{"formula": "surface reaction Al(CH₃)₂Cl(ads) + TiBr₄(ads) → Al(CH₃)₂BrCl(ads) + TiBr₃(ads) on Al-terminated Al₃Ti(110)", "xc": "rev-vdW-DF2", "remark": "this method puts whole depositions too far uphill; an adsorbate has partly split; the program warned about an electronic state", "energy change of the surface reaction, each species adsorbed on its own [eV]": 0.13}